Calculated properties

compound; space group; case; method; remark; defect formation energy [eV]
Al₅CuMoW; P4/mmm; neutral vacant tungsten site, 32-atom cell, from the pure elements; PBEsol; -; 1.33
Mo2SSe2Te; P3m1; neutral Se-on-Te antisite, 24-atom cell, from the pure elements; PBE+D3(BJ); -; -0.75
ordered LiCl₀.₈Br₀.₂; I4/mmm; neutral bromine antisite on the chlorine site (site 1 of 2), 50-atom cell, from the pure elements; PBEsol; -; 0.45
ordered GeSe₀.₅Te₀.₅; P3m1; neutral vacant germanium site (site 4 of 6), 36-atom cell, from the pure elements; LAK; doubtful: it includes the strain energy of another functional's geometry; -0.07
ordered InTe₀.₂₅Se₀.₅S₀.₂₅; R3m; neutral selenium antisite on the tellurium site, 32-atom cell, from the pure elements; PBE+D3(BJ); doubtful; -0.56
Zr₂CN; P3̄m1; neutral vacant carbon site (site 1 of 2), 36-atom cell, from the pure elements; SCAN; doubtful: it includes the strain energy of another functional's geometry; 1.70
GaIn₂Sb₃; P3m1; neutral vacant antimony site (next to 1 Ga and 3 In), 24-atom cell, from the pure elements; PET-OMat-S (machine-learned potential); -; 1.99
alpha-arsenic; -; neutral monovacancy, 32-atom cell, from the pure elements; PET-OMat-S (machine-learned potential); -; 1.33